Simulation summary

PBEsol + Boltzmann transport with a constant mean free path run on TaMoN (P4/nmm), r2SCAN structure (remark: the same calculation in r2SCAN missed its lab check; the lattice has imaginary phonons at 295 K in one or more functionals; so anisotropic that a polycrystal's value can lie far from the mean) finished: Hall carrier density at 295 K from the absolute value of the average Hall coefficient = 2.22 ×10²² cm⁻³, μ_H/λ at 295 K (mean free path λ in nm) = 2.15 cm² V⁻¹ s⁻¹
r²SCAN + Boltzmann transport with a constant mean free path run on Li2BaMg2Si2 (R-3m), r2SCAN structure (remark: this method missed its lab check; its Fermi surface is small, so slight doping could change this greatly; it has a gap, or nearly one, in some functional, so may be no metal; the bands' parts of the mean Hall coefficient nearly cancel, so unequal scattering could change even its sign) finished: Hall carrier density at 295 K from the absolute value of the average Hall coefficient = 0.0996 ×10²² cm⁻³, μ_H/λ at 295 K (mean free path λ in nm) = 2.20 cm² V⁻¹ s⁻¹
PBEsol + Boltzmann transport with a constant mean free path run on orthorhombic Ni₃Zr₂Si₄ (Cmce), DFT-r2SCAN optimised structure, a_0 < c_0 < b_0 (remark: the same calculation in r2SCAN missed its lab check; so anisotropic that a polycrystal's value can lie far from the mean) finished: Hall carrier density at 295 K from the absolute value of the average Hall coefficient = 2.28 ×10²² cm⁻³, μ_H/λ at 295 K (mean free path λ in nm) = 1.33 cm² V⁻¹ s⁻¹
r²SCAN + spin-orbit coupling + Boltzmann transport with a constant mean free path run on hexagonal Cu₄Zr₃Ge₂ (P6̄2m), cell and coordinates from the r²SCAN meta-GGA (remark: the same calculation in r2SCAN missed its lab check) finished: Hall carrier density at 295 K from the absolute value of the average Hall coefficient = 0.612 ×10²² cm⁻³, μ_H/λ at 295 K (mean free path λ in nm) = 3.06 cm² V⁻¹ s⁻¹